Simulation summary

compound; symmetry; theory; calculated bandgap [eV]; measured
KAuTe; P63/mmc; r²SCAN+rVV10; 0.00; -
ZnSiF6; R-3; HSE06+D3; 8.59; -
defect chalcopyrite CdGa2S4; -; GW (G0W0@r²SCAN); 3.78; band gap 3.44 eV (single crystal, photoelectric measurements)
211 MAX phase Ta2AlC; -; r2SCAN; 0.00; band gap 0 eV (211 MAX phase, a metal, no gap)
Gd4Ru3Pd; Im-3m; r2SCAN; 0.00; -
ScGaS3; R-3m; HSE06+D3; 1.95; -
CaZrO3; R-3; HSE06; 6.54; -
SrAl2S4; P4/nbm; r2SCAN; 4.33; -